{"formula": "tetragonal Co1 Ge3 Pt4 Y2", "sg": "P-4m2, #115", "xc": "r²SCAN", "site moments (Co) [μB]": 2.05}
{"formula": "tetragonal Co2 Ga5 Ti1", "sg": "I4/mmm, #139", "xc": "r²SCAN", "site moments (Ti) [μB]": 0.18, "site moments (Co) [μB]": 0.32}
{"formula": "trigonal Cu3 P2 S8", "sg": "P-3m1, #164", "xc": "r2SCAN+rVV10", "site moments (Cu) [μB]": 0.42}
{"formula": "tetragonal Cr1 Ir6 W1", "sg": "P4/mmm, #123", "xc": "r²SCAN", "site moments (W) [μB]": 0.18, "site moments (Cr) [μB]": 2.63}
{"formula": "tetragonal Al4 Fe2 Sc1", "sg": "I4/mmm, #139", "xc": "r²SCAN", "site moments (Sc) [μB]": 0.29}
{"formula": "rhombohedral Ag6 F12 Tc1", "sg": "R-3, #148", "xc": "r²SCAN", "site moments (Ag) [μB]": -0.20, "site moments (Tc) [μB]": 1.66}
{"formula": "rhombohedral O12 Rb2 Tc1 U3", "sg": "R-3m, #166", "xc": "r²SCAN", "site moments (U) [μB]": 0.10, "site moments (Tc) [μB]": 1.58}
{"formula": "Ta2MnRh9", "sg": "P4/mmm", "xc": "r²SCAN", "site moments (Mn) [μB]": 3.82}
{"formula": "Ra2CeIrO6", "sg": "Fm-3m", "xc": "r²SCAN", "site moments (Ce) [μB]": -0.06, "site moments (Ir) [μB]": 0.48, "site moments (O) [μB]": 0.06}
{"formula": "triclinic C16H20CuN4O6", "sg": "P-1, #2", "xc": "r2SCAN+rVV10", "site moments (Cu) [μB]": 0.65}
{"formula": "tetragonal Cu3 Mn1", "sg": "I4/mmm, #139", "xc": "r²SCAN", "site moments (Mn) [μB]": 3.87}
{"formula": "tetragonal Ba1 Eu1 O6 Zr2", "sg": "P4/mmm, #123", "xc": "r²SCAN", "site moments (Eu) [μB]": 6.87}
{"formula": "cubic H1 O1 V1", "sg": "F-43m, #216", "xc": "r²SCAN", "site moments (V) [μB]": 1.56}
{"formula": "CsK2NpO4", "sg": "C2/m", "xc": "r2SCAN+U", "site moments (Np) [μB]": 1.74}
{"formula": "cubic Co4 Pd1 Ta1", "sg": "F-43m, #216", "xc": "r²SCAN", "site moments (Ta) [μB]": -0.44, "site moments (Co) [μB]": 1.83}
{"formula": "monoclinic As1 O5 Pu1 Rb1", "sg": "C2/c, #15", "xc": "r2SCAN+U", "site moments (Pu) [μB]": 3.47}
{"formula": "CrMnCoGa", "sg": "F-43m", "xc": "r²SCAN", "site moments (Cr) [μB]": -3.06, "site moments (Mn) [μB]": 3.41, "site moments (Co) [μB]": 1.14}
{"formula": "cubic Bi1 Fe6 Y12", "sg": "Im-3, #204", "xc": "r²SCAN", "site moments (Y) [μB]": -0.14, "site moments (Fe) [μB]": 2.21}
{"formula": "orthorhombic K1 Pu2 S6", "sg": "Immm, #71", "xc": "r²SCAN", "site moments (Pu) [μB]": 4.42}
{"formula": "trigonal Br6 K1 Sr1 U1", "sg": "P-31c, #163", "xc": "r2SCAN+U", "site moments (U) [μB]": 2.79}
{"formula": "tetragonal Ca2 Mg1 Si2", "sg": "P4/mbm, #127", "xc": "r²SCAN", "site moments (Ca) [μB]": 0.05, "site moments (Mg) [μB]": 0.04}
{"formula": "Cs2Pu3RuO12", "sg": "P-1", "xc": "r2SCAN+U", "site moments (Ru) [μB]": 1.43}
{"formula": "monoclinic Li1 Pa2 Rb2 Se6", "sg": "C2/m, #12", "xc": "r2SCAN+rVV10", "site moments (Pa) [μB]": 0.48}
{"formula": "CrCoB", "sg": "Fmmm", "xc": "r²SCAN", "site moments (Co) [μB]": 1.12}